DFT results

| Compound | Symmetry | Functional | Result |
|---|---|---|---|
| Ag₄Mn₃O₈ | R32, #155 | r2SCAN+U shifted to the HSE06 gap | zero-frequency electronic refractive index 2.65; ε_inf 7.01; refractive index at 589 nm 2.95; Δn (long-wavelength limit) 0.003; birefringence Δn at 589 nm 0.007; photon energy at which the direct absorption coefficient reaches 1 μm⁻¹ 2.34 eV |
| C₆H₁₃Cl₂NO | P1̄, #2 | r2SCAN+rVV10 shifted to the HSE06 gap | zero-frequency electronic refractive index 1.61; ε_inf 2.61; refractive index at 589 nm 1.63; Δn (long-wavelength limit) 0.059; birefringence Δn at 589 nm 0.062; Abbe number 63 |
| C₁₈H₁₆ | P2₁/c, #14 | r2SCAN+rVV10 shifted to the HSE06 gap | zero-frequency electronic refractive index 1.81; ε_inf 3.26; refractive index at 589 nm 1.85; Δn (long-wavelength limit) 0.147; birefringence Δn at 589 nm 0.163; Abbe number 25 |
| CaHfTeO6 | P-31c | r2SCAN shifted to the HSE06 gap | zero-frequency electronic refractive index 1.85; ε_inf 3.41; refractive index at 589 nm 1.87; Δn (long-wavelength limit) 0.103; birefringence Δn at 589 nm 0.110; Abbe number 45 |
| CdSn₂Br₆ | R3̄m, #166 | r2SCAN+rVV10 shifted to the HSE06 gap | zero-frequency electronic refractive index 2.25; ε_inf 5.05; refractive index at 589 nm 2.38; Δn (long-wavelength limit) 0.030; birefringence Δn at 589 nm 0.030; Abbe number 12 |
| C8H20Cl2CoN4O4 | P-1 | r2SCAN+rVV10 shifted to the HSE06 gap | zero-frequency electronic refractive index 1.59; ε_inf 2.52; refractive index at 589 nm 1.60; Δn (long-wavelength limit) 0.124; birefringence Δn at 589 nm 0.131; Abbe number 56 |
| C4H6N4O4 | P-1 | r2SCAN+rVV10 shifted to the HSE06 gap | zero-frequency electronic refractive index 1.78; ε_inf 3.16; refractive index at 589 nm 1.83; Δn (long-wavelength limit) 0.558; birefringence Δn at 589 nm 0.638; Abbe number 19 |
| PtF₄ | Cmce, #64 | r2SCAN+rVV10 shifted to the HSE06 gap | zero-frequency electronic refractive index 2.19; ε_inf 4.80; refractive index at 589 nm 2.55; Δn (long-wavelength limit) 0.363; birefringence Δn at 589 nm 0.753; photon energy at which the direct absorption coefficient reaches 1 μm⁻¹ 2.31 eV |
| Cs₃TlBr₄ | P2/c, #13 | r2SCAN shifted to the HSE06 gap + spin-orbit coupling | zero-frequency electronic refractive index 1.75; ε_inf 3.05; refractive index at 589 nm 1.79; Δn (long-wavelength limit) 0.007; birefringence Δn at 589 nm 0.009; Abbe number 23 |
| Sr₂CuUO₆ | C2/m, #12 | r2SCAN shifted to the HSE06 gap | zero-frequency electronic refractive index 2.07; ε_inf 4.30; refractive index at 589 nm 2.14; Δn (long-wavelength limit) 0.105; birefringence Δn at 589 nm 0.143; Abbe number 19 |
| Cu₂FeCl₆ | P1̄, #2 | r2SCAN+U+rVV10 shifted to the HSE06 gap | zero-frequency electronic refractive index 2.26; ε_inf 5.10; refractive index at 589 nm 2.24; Δn (long-wavelength limit) 0.495; birefringence Δn at 589 nm 0.895; photon energy at which the direct absorption coefficient reaches 1 μm⁻¹ 1.32 eV |
| Mn₃Fe(PO₄)₄ | Pm, #6 | r2SCAN+U shifted to the HSE06 gap | zero-frequency electronic refractive index 1.87; ε_inf 3.50; refractive index at 589 nm 1.95; Δn (long-wavelength limit) 0.107; birefringence Δn at 589 nm 0.131; Abbe number 12 |
| Sr₃Ge₂B₆O₁₆ | P1̄, #2 | r2SCAN shifted to the HSE06 gap | zero-frequency electronic refractive index 1.68; ε_inf 2.82; refractive index at 589 nm 1.69; Δn (long-wavelength limit) 0.027; birefringence Δn at 589 nm 0.028; Abbe number 75 |
| alpha-Sr₂CrO₄ | I4/mmm, #139 | r2SCAN+U shifted to the HSE06 gap | zero-frequency electronic refractive index 2.14; ε_inf 4.60; refractive index at 589 nm 2.26; Δn (long-wavelength limit) 0.075; birefringence Δn at 589 nm 0.080; photon energy at which the direct absorption coefficient reaches 1 μm⁻¹ 2.53 eV |
| LiBrF₄ | I4̄, #82 | r2SCAN shifted to the HSE06 gap | zero-frequency electronic refractive index 1.61; ε_inf 2.60; refractive index at 589 nm 1.64; Δn (long-wavelength limit) 0.396; birefringence Δn at 589 nm 0.425; Abbe number 34 |
| MgHf2O5 | Cmcm | r2SCAN shifted to the HSE06 gap | zero-frequency electronic refractive index 1.86; ε_inf 3.47; refractive index at 589 nm 1.89; Δn (long-wavelength limit) 0.051; birefringence Δn at 589 nm 0.054; Abbe number 50 |
| Ba2MgPuS5 | Cmc21 | r2SCAN+rVV10 shifted to the HSE06 gap | zero-frequency electronic refractive index 2.41; ε_inf 5.79; refractive index at 589 nm 2.52; Δn (long-wavelength limit) 0.224; birefringence Δn at 589 nm 0.267; photon energy at which the direct absorption coefficient reaches 1 μm⁻¹ 1.68 eV |
| Ca₃TeSe₂ | P3̄m1, #164 | r2SCAN+rVV10 shifted to the HSE06 gap | zero-frequency electronic refractive index 2.32; ε_inf 5.40; refractive index at 589 nm 2.46; Δn (long-wavelength limit) 0.002; birefringence Δn at 589 nm 0.003; photon energy at which the direct absorption coefficient reaches 1 μm⁻¹ 3.21 eV |
| Ac₃CuGa₂O₉ | P3̄m1, #164 | r2SCAN shifted to the HSE06 gap | zero-frequency electronic refractive index 2.34; ε_inf 5.46; refractive index at 589 nm 2.64; Δn (long-wavelength limit) 0.121; birefringence Δn at 589 nm 0.324; photon energy at which the direct absorption coefficient reaches 1 μm⁻¹ 2.36 eV |
| Ce₃GeO₈ | I4̄2m, #121 | r2SCAN shifted to the HSE06 gap | zero-frequency electronic refractive index 2.30; ε_inf 5.28; refractive index at 589 nm 2.43; Δn (long-wavelength limit) 0.012; birefringence Δn at 589 nm 0.021; Abbe number 11 |
| Cs₂PdPt₂S₄ | Fmmm, #69 | r2SCAN+rVV10 shifted to the HSE06 gap | zero-frequency electronic refractive index 2.50; ε_inf 6.25; refractive index at 589 nm 2.80; Δn (long-wavelength limit) 0.119; birefringence Δn at 589 nm 0.168; photon energy at which the direct absorption coefficient reaches 1 μm⁻¹ 2.01 eV |
| C₂₄H₃₆F₃NO₂ | P1, #1 | r2SCAN+rVV10 shifted to the HSE06 gap | zero-frequency electronic refractive index 1.61; ε_inf 2.59; refractive index at 589 nm 1.63; Δn (long-wavelength limit) 0.090; birefringence Δn at 589 nm 0.099; Abbe number 49 |
| KCuGa₂Cl₈ | P3̄, #147 | r2SCAN+rVV10 shifted to the HSE06 gap | zero-frequency electronic refractive index 1.77; ε_inf 3.13; refractive index at 589 nm 1.80; Δn (long-wavelength limit) 0.013; birefringence Δn at 589 nm 0.015; Abbe number 33 |
| Li₂ThAs₂ | P3̄m1, #164 | r2SCAN shifted to the HSE06 gap | zero-frequency electronic refractive index 3.16; ε_inf 9.96; refractive index at 589 nm 4.24; Δn (long-wavelength limit) 0.346; birefringence Δn at 589 nm 0.725; photon energy at which the direct absorption coefficient reaches 1 μm⁻¹ 1.84 eV |
| CuZnRhF₆ | P4₂nm, #102 | r2SCAN shifted to the HSE06 gap | zero-frequency electronic refractive index 2.54; ε_inf 6.46; refractive index at 589 nm 0.45; Δn (long-wavelength limit) 0.211; birefringence Δn at 589 nm 0.569; photon energy at which the direct absorption coefficient reaches 1 μm⁻¹ 1.36 eV |
| CsRuIO₆ | P312, #149 | r2SCAN shifted to the HSE06 gap | zero-frequency electronic refractive index 2.08; ε_inf 4.35; refractive index at 589 nm 2.72; Δn (long-wavelength limit) 0.363; birefringence Δn at 589 nm 1.217; photon energy at which the direct absorption coefficient reaches 1 μm⁻¹ 2.04 eV |
| Cs2Ti(BO3)2 | R-3m | r2SCAN shifted to the HSE06 gap | zero-frequency electronic refractive index 1.81; ε_inf 3.29; refractive index at 589 nm 1.85; Δn (long-wavelength limit) 0.110; birefringence Δn at 589 nm 0.124; Abbe number 27 |
| C₁₀H₈FNO₂S | P1̄, #2 | r2SCAN+rVV10 shifted to the HSE06 gap | zero-frequency electronic refractive index 1.74; ε_inf 3.04; refractive index at 589 nm 1.78; Δn (long-wavelength limit) 0.285; birefringence Δn at 589 nm 0.312; Abbe number 29 |
| KZnPuCl₆ | P3̄1c, #163 | r2SCAN+rVV10 shifted to the HSE06 gap | zero-frequency electronic refractive index 1.66; ε_inf 2.76; refractive index at 589 nm 1.68; Δn (long-wavelength limit) 0.040; birefringence Δn at 589 nm 0.044; Abbe number 51 |
| PbY₂I₂ | R3̄m, #166 | r2SCAN+rVV10 shifted to the HSE06 gap | zero-frequency electronic refractive index 3.42; ε_inf 11.7; refractive index at 589 nm 2.39; Δn (long-wavelength limit) 0.767; birefringence Δn at 589 nm 1.852; photon energy at which the direct absorption coefficient reaches 1 μm⁻¹ 0.99 eV |
| Sc2PoS2 | Immm | r2SCAN+rVV10 shifted to the HSE06 gap | zero-frequency electronic refractive index 3.04; ε_inf 9.26; refractive index at 589 nm 4.08; Δn (long-wavelength limit) 0.564; birefringence Δn at 589 nm 1.997; photon energy at which the direct absorption coefficient reaches 1 μm⁻¹ 1.70 eV |
| Sr₅Sb₃F | I4/mcm, #140 | r2SCAN+rVV10 shifted to the HSE06 gap | zero-frequency electronic refractive index 2.95; ε_inf 8.70; refractive index at 589 nm 3.55; Δn (long-wavelength limit) 0.136; birefringence Δn at 589 nm 0.063; photon energy at which the direct absorption coefficient reaches 1 μm⁻¹ 1.34 eV |